DFT results

NbV₆Mo₂ (100) surface (C2/m), 9.1 Å thick layer / GAM / work function 3.80 eV
aluminium diboride (AlB₂) (P6/mmm), (112̄0) slab, 6.0 Å thick layer / HSE06 (remark: doubtful) / work function 4.92 eV